[optB88-vdW//r2SCAN+rVV10] methylated amorphous SiO2 with 2.8 Si-CH3/nm² and 1.4 OH/nm² (model of SiOCH), iodoethane adsorbed, supercell area of 1.45 nm² (remark: not checked against measurements; one patch of a glass that a learned potential made; the slab may have a lower form): adsorption energy of the intact molecule, negative when bound = -0.73 eV